DFT results

La2Au2SnGe (P3m1)
functional: r2SCAN
rigidity modulus: 37.0 GPa
Young's modulus (Y): 95.7 GPa
Poisson's ratio: 0.29
theoretical density: 9.45 g/cm³
K: 71.0 GPa
universal elastic anisotropy index: 0.68

Y6CuBi2 (P-62m)
functional: r2SCAN+rVV10
rigidity modulus: 35.2 GPa
Young's modulus (Y): 88.4 GPa
Poisson's ratio: 0.26
theoretical density: 6.67 g/cm³
K: 60.1 GPa
universal elastic anisotropy index: 0.31